DFT results

compound  case  method  remark  quadrupole coupling C_Q of ¹⁷O [MHz]
InGaZnO4 in the amorphous phase  O atom (bonded to 2 In and 1 Ga; 3.69 Å from the defect) at an O vacancy holding one H (charge -1; as H on metal; the missing O was bonded to 2 In, 1 Ga and 1 Zn; nearest metals In at 1.6 Å, In at 2.0 Å, Zn at 2.2 Å, Ga at 3.3 Å and Ga at 3.4 Å)  HSE06 on r2SCAN geometries  such values missed their lab check; a learned potential made the glass; metals trap two of the electrons, and in HSE06 such forms are almost never as stable as charge +1; the sign means little, as η is near 1  -3.87